DFT results

Crystal, Space group, Functional, Result
tetragonal Hf₂Ni₂Rh₄C, I4/mmm, r²SCAN, average Bader volume of Hf 12.2 Å^3; average Bader volume of Ni 11.9 Å^3; average Bader volume of Rh 16.3 Å^3; average Bader volume of C 7.1 Å^3
tetragonal Rb₂NaOBr, P4/mmm, r2SCAN+rVV10, average Bader volume of Rb 28.5 Å^3; average Bader volume of Na 11.9 Å^3; average Bader volume of O 23.2 Å^3; average Bader volume of Br 46.0 Å^3
orthorhombic Y₃RhIr₂In₂Sn, Amm2, r²SCAN, average Bader volume of Y 15.1 Å^3; average Bader volume of Rh 22.4 Å^3; average Bader volume of Ir 28.7 Å^3; average Bader volume of In 21.4 Å^3; average Bader volume of Sn 22.1 Å^3
Tm2(C2O4)3·6H2O, P-1, r2SCAN+rVV10, average Bader volume of Tm 11.8 Å^3; average Bader volume of H 2.0 Å^3; average Bader volume of C 4.4 Å^3; average Bader volume of O 15.6 Å^3
tetragonal Ca₂Zn₄GeSi₃, P4̄m2, r²SCAN, average Bader volume of Ca 14.0 Å^3; average Bader volume of Zn 16.1 Å^3; average Bader volume of Ge 21.6 Å^3; average Bader volume of Si 22.8 Å^3
trigonal KZnCrCl₆, P3̄1c, r2SCAN+U+rVV10, average Bader volume of K 21.7 Å^3; average Bader volume of Zn 10.2 Å^3; average Bader volume of Cr 9.1 Å^3; average Bader volume of Cl 30.1 Å^3
monoclinic Ba₆AuP₂I₃, C2/m, r2SCAN+rVV10, average Bader volume of Ba 30.4 Å^3; average Bader volume of Au 48.9 Å^3; average Bader volume of P 44.1 Å^3; average Bader volume of I 54.2 Å^3
monoclinic Na₂Yb₂B₂TeO₁₀, P2₁/c, r²SCAN, average Bader volume of Na 8.6 Å^3; average Bader volume of Yb 12.2 Å^3; average Bader volume of B 1.5 Å^3; average Bader volume of Te 8.5 Å^3; average Bader volume of O 14.7 Å^3
tetragonal Mg₅Pt₄Ge, P4/mmm, r²SCAN, average Bader volume of Mg 5.3 Å^3; average Bader volume of Pt 26.8 Å^3; average Bader volume of Ge 26.9 Å^3
orthorhombic BaPtIn₄, Pmma, r²SCAN, average Bader volume of Ba 28.9 Å^3; average Bader volume of Pt 25.9 Å^3; average Bader volume of In 26.0 Å^3
monoclinic LiVCl₃, C2/m, r2SCAN+U, average Bader volume of Li 3.7 Å^3; average Bader volume of V 11.5 Å^3; average Bader volume of Cl 30.3 Å^3
trigonal BiTiNbO₆, P3̄1c, r²SCAN, average Bader volume of Bi 17.7 Å^3; average Bader volume of Ti 6.8 Å^3; average Bader volume of Nb 8.9 Å^3; average Bader volume of O 13.8 Å^3
orthorhombic Y₅Fe₂Ag₂, Cmce, r²SCAN, average Bader volume of Y 18.4 Å^3; average Bader volume of Fe 29.1 Å^3; average Bader volume of Ag 34.4 Å^3
monoclinic Li₃AgPu₂Se₆, C2/m, r²SCAN, average Bader volume of Li 4.1 Å^3; average Bader volume of Ag 20.0 Å^3; average Bader volume of Pu 19.7 Å^3; average Bader volume of Se 33.8 Å^3
monoclinic PdSn₄Se₃, Pm, r2SCAN+rVV10, average Bader volume of Pd 23.6 Å^3; average Bader volume of Sn 22.8 Å^3; average Bader volume of Se 27.8 Å^3
monoclinic FrRhF₄, C2/c, r²SCAN, average Bader volume of Fr 34.7 Å^3; average Bader volume of Rh 12.3 Å^3; average Bader volume of F 13.8 Å^3
cubic Au₂AgIn, Fm3̄m, r²SCAN, average Bader volume of Au 20.8 Å^3; average Bader volume of Ag 16.2 Å^3; average Bader volume of In 16.0 Å^3
tetragonal V₄Mn₅Fe, P4/mmm, r²SCAN, average Bader volume of V 11.5 Å^3; average Bader volume of Mn 14.3 Å^3; average Bader volume of Fe 13.6 Å^3
tetragonal Mn₄Pd₅Pt₄, I4/m, r²SCAN, average Bader volume of Mn 10.5 Å^3; average Bader volume of Pd 15.9 Å^3; average Bader volume of Pt 17.9 Å^3
Mg2CrPd8, C2/m, r²SCAN, average Bader volume of Mg 5.4 Å^3; average Bader volume of Cr 11.0 Å^3; average Bader volume of Pd 18.1 Å^3
orthorhombic MoNiSi, Pnma, r²SCAN, average Bader volume of Mo 14.1 Å^3; average Bader volume of Ni 11.6 Å^3; average Bader volume of Si 11.9 Å^3
orthorhombic Cs₂CuMnSe₄, Fddd, r2SCAN+rVV10, average Bader volume of Cs 37.8 Å^3; average Bader volume of Cu 14.4 Å^3; average Bader volume of Mn 11.8 Å^3; average Bader volume of Se 36.4 Å^3
BaP2O6, P212121, r²SCAN, average Bader volume of Ba 24.3 Å^3; average Bader volume of P 2.9 Å^3; average Bader volume of O 16.0 Å^3
tetragonal Mn₅B₂As, I4/mcm, r²SCAN, average Bader volume of Mn 10.2 Å^3; average Bader volume of B 8.8 Å^3; average Bader volume of As 16.7 Å^3
orthorhombic Y₂AuGa, Amm2, r²SCAN, average Bader volume of Y 16.9 Å^3; average Bader volume of Au 32.9 Å^3; average Bader volume of Ga 28.7 Å^3
monoclinic LiUF₄, C2/c, r2SCAN+U, average Bader volume of Li 3.1 Å^3; average Bader volume of U 18.6 Å^3; average Bader volume of F 15.1 Å^3
monoclinic AgCu₂TeSe, P2₁/m, r²SCAN, average Bader volume of Ag 18.8 Å^3; average Bader volume of Cu 12.7 Å^3; average Bader volume of Te 31.2 Å^3; average Bader volume of Se 29.2 Å^3
YMnAlO5, Pbam, r2SCAN+U, average Bader volume of Y 11.9 Å^3; average Bader volume of Mn 6.5 Å^3; average Bader volume of Al 3.5 Å^3; average Bader volume of O 12.5 Å^3
rhombohedral CaCN₂, R3̄m, r²SCAN, average Bader volume of Ca 12.4 Å^3; average Bader volume of C 7.5 Å^3; average Bader volume of N 19.0 Å^3
Hg7InS6Cl5, P-1, r2SCAN+rVV10, average Bader volume of Hg 24.0 Å^3; average Bader volume of In 14.3 Å^3; average Bader volume of S 25.1 Å^3; average Bader volume of Cl 28.8 Å^3
orthorhombic Ag₄AuZn₃, Pmm2, r²SCAN, average Bader volume of Ag 17.3 Å^3; average Bader volume of Au 19.7 Å^3; average Bader volume of Zn 13.5 Å^3
Cu2AlBSe4, I-4, r²SCAN, average Bader volume of Cu 14.9 Å^3; average Bader volume of Al 6.3 Å^3; average Bader volume of B 7.1 Å^3; average Bader volume of Se 27.6 Å^3